Relaxed structures from a DFT study of InAlP2 (P-4m2) with Si on 3.12% of the Al sites (3.4×10²⁰ cm⁻³); ordered alloy, periodic array of neutral dopants, at the undoped r2SCAN lattice

They can include metastable forms, forms that only their symmetry keeps from distorting, and reference structures, such as a clean host or a free molecule. Many lattices were held, and may come from another functional.

A doped cell (31 Al, 32 In, 64 P and 1 Si atoms), relaxed in r2SCAN on the undoped crystal's lattice:
128
Lattice="16.0655 0 0 0 16.0655 0 8.0328 8.0328 11.3876" pbc="T T T"
In 8.034 4.017 0.002
In 12.048 4.017 0.002
In 0.002 8.037 -0.001
In 4.015 8.037 -0.001
In 8.033 8.034 0.002
In 12.049 8.034 0.002
In 0.002 12.045 -0.001
In 4.015 12.045 -0.001
In 8.033 12.048 0.002
In 12.049 12.048 0.002
In 8.034 16.065 0.002
In 12.048 16.065 0.002
P 3.939 2.008 1.588
P 8.013 2.008 1.556
P 12.069 2.008 1.556
P 16.143 2.008 1.588
P 4.019 6.024 1.554
P 8.033 6.024 1.554
P 12.049 6.024 1.554
P 16.063 6.024 1.554
P 4.016 10.041 1.557
P 8.033 10.041 1.554
P 12.049 10.041 1.554
P 16.066 10.041 1.557
P 4.019 14.058 1.554
P 8.033 14.057 1.554
P 12.049 14.057 1.554
P 16.063 14.058 1.554
Si 2.008 2.008 2.847
Al 10.041 2.008 2.846
Al 2.008 6.011 2.824
Al 6.028 6.028 2.847
Al 10.041 6.026 2.847
Al 14.053 6.028 2.847
Al 2.008 10.041 2.848
Al 6.026 10.041 2.847
Al 10.041 10.041 2.847
Al 14.056 10.041 2.847
Al 2.008 14.071 2.824
Al 6.028 14.053 2.847
Al 10.041 14.056 2.847
Al 14.053 14.053 2.847
Al 6.011 18.074 2.87
Al 14.071 18.074 2.87
P 18.074 3.939 4.106
P 6.024 4.019 4.14
P 10.041 4.016 4.137
P 14.058 4.019 4.14
P 6.024 8.033 4.14
P 10.041 8.033 4.139
P 14.057 8.033 4.14
P 18.074 8.013 4.137
P 6.024 12.049 4.14
P 10.041 12.049 4.139
P 14.057 12.049 4.14
P 18.074 12.069 4.137
P 6.024 16.063 4.14
P 10.041 16.066 4.137
P 14.058 16.063 4.14
P 18.074 16.143 4.106
In 4.017 8.034 5.692
In 8.034 8.033 5.692
In 12.048 8.033 5.692
In 16.065 8.034 5.692
In 4.017 12.048 5.692
In 8.034 12.049 5.692
In 12.048 12.049 5.692
In 16.065 12.048 5.692
In 4.03 16.082 5.699
In 8.037 16.067 5.695
In 12.045 16.067 5.695
In 16.052 16.082 5.699
In 4.03 20.066 5.699
In 8.037 20.08 5.695
In 12.045 20.08 5.695
In 16.052 20.066 5.699
P 8.032 6.025 7.245
P 12.05 6.025 7.245
P 16.07 6.021 7.241
P 20.078 6.021 7.241
P 8.032 10.041 7.245
P 12.05 10.041 7.245
P 16.065 10.041 7.247
P 20.082 10.041 7.247
P 8.032 14.057 7.245
P 12.05 14.057 7.245
P 16.07 14.061 7.241
P 20.078 14.061 7.241
P 8.033 18.074 7.247
P 12.049 18.074 7.247
P 16.064 18.074 7.26
P 20.083 18.074 7.26
Al 6.027 10.041 8.54
Al 10.041 10.041 8.531
Al 14.055 10.041 8.54
Al 18.074 10.041 8.541
Al 6.026 14.059 8.541
Al 10.041 14.065 8.534
Al 14.056 14.059 8.541
Al 18.074 14.059 8.542
Al 6.032 18.074 8.547
Al 10.041 18.074 8.541
Al 14.05 18.074 8.547
Al 6.026 22.088 8.541
Al 10.041 22.083 8.534
Al 14.056 22.088 8.541
Al 18.074 22.088 8.542
Al 18.074 18.074 8.551
P 10.041 8.031 9.821
P 14.054 8.037 9.841
P 18.074 8.033 9.834
P 22.094 8.037 9.841
P 14.054 12.045 9.841
P 18.074 12.049 9.834
P 22.094 12.045 9.841
P 10.041 12.051 9.821
P 10.041 16.066 9.834
P 14.057 16.064 9.836
P 18.074 16.065 9.837
P 22.09 16.064 9.836
P 10.041 20.081 9.834
P 14.057 20.083 9.836
P 18.074 20.083 9.837
P 22.09 20.083 9.836
In 8.049 12.063 11.382
In 12.033 12.063 11.382
In 8.049 24.085 11.382
In 12.033 24.085 11.382
